Simulation summary

Q: What does PBEsol+DMFT give for cobalt monosilicide in Pmmn?
A: The largest long-lived d-shell local moment in the paramagnetic state is 0.227 μ_B, the max. d-shell μ$_{inst}$ is 1.344 μ_B and the quasiparticle mass renormalization is 1.464.

Q: What does LDA give for Tl$_{2}$K$_{2}$SeS in Pmc2$_{1}$ (1:1 superlattice)?
A: The hole eff. mass (directional harmonic avg.) is 1.420 m0.

Q: What does PET-OMat-S (machine-learned potential) give for Nb2CoIrSi2 in P-4m2 (1 + 1 superlattice)?
A: The bulk modulus B$_{0}$ is 186 GPa.

Task: estimate the MACE-MPA-0 (machine-learned potential) result for Cu<sub>3</sub>KRbCsAsP in R3m (periodic 1/1 multilayer).
Answer: elastic stiffness c44 5.21 GPa, maximum zone-centre vibrational frequency of the computational cell 352.1 cm^-1, Voigt-Reuss-Hill Poisson ratio ν$_{VRH}$ 0.308, longitudinal sound velocity v$_{l}$ (polycrystalline) 2.179 km s⁻¹, v$_{t}$ (polycrystal) 1.148 km s⁻¹ and θ$_{D}$^el 124.3 K

Q: What does LDA give for Sc$_{3}$BiSbTe in P2/m (1:1 superlattice) (remark: doubtful: it includes the strain energy of another functional's geometry)?
A: The formation enthalpy is -1.05 eV per atom.

Task: estimate the PBEsol result for LaYTa$_{2}$O$_{8}$ in Cm (1:1 superlattice).
Answer: formation enthalpy -3.29 eV per atom

Task: estimate the MACE-MPA-0 (machine-learned potential) result for Hf$_{3}$Zr$_{3}$FeSe$_{2}$ in P-62m (1:1 superlattice).
Answer: formation enthalpy -0.67 eV per atom

Task: estimate the PBEsol+DMFT result for Sc$_{2}$Ru in P4/mmm.
Answer: largest long-lived d-shell local moment in the paramagnetic state 0.061 μ_B, max. d-shell μ$_{inst}$ 1.426 μ_B and quasiparticle mass renormalization 1.017